First-principles data

corundum-type Mg4Ta2O9 [P-3c1] was studied in DFT (r2SCAN), where its energy of formation equals -3.11 eV per atom. Within DFT (r2SCAN), CaMnZnP2 [P2/m] is found to have an energy of formation of -0.92 eV per atom. VSnRbO4 [P3] was studied in r²SCAN+rVV10, where its energy of formation equals -2.21 eV per atom. AcPrO2Te [P4/nmm] was studied in DFT (r2SCAN), where its energy of formation equals -3.20 eV per atom. CsPbSb [Imm2] was studied in DFT (r2SCAN), where its energy of formation equals -0.45 eV per atom. Within DFT (r2SCAN), ZnHgGeS4 [I-4] is found to have an energy of formation of -0.49 eV per atom. Pb3Li13 [R-3m] was studied in DFT (r2SCAN), where its energy of formation equals -0.30 eV per atom. AuOBr [P21/c] was studied in r²SCAN+D4, where its energy of formation equals -0.14 eV per atom. Ru4ThCeB4 [F222] was studied in DFT (r2SCAN), where its energy of formation equals -0.62 eV per atom. Within DFT (r2SCAN), Pd2Li4HF [P3m1] is found to have an energy of formation of -1.09 eV per atom. Within r²SCAN+rVV10, PdAg2Br6 [R-3] is found to have an energy of formation of -0.38 eV per atom. ZrCaF6 [Cmme] was studied in DFT (r2SCAN), where its energy of formation equals -4.13 eV per atom. Within DFT-PBEsol, Ti5N4S [R-3m] is found to have an energy of formation of -1.78 eV per atom. Tl2Ge4O9 [P6_3/m] was studied in DFT (r2SCAN), where its energy of formation equals -1.61 eV per atom. Within DFT (r2SCAN), ScHgRbSe3 [Cmcm] is found to have an energy of formation of -1.29 eV per atom. Within r²SCAN+rVV10, LaGeBi [Cmcm] is found to have an energy of formation of -0.84 eV per atom.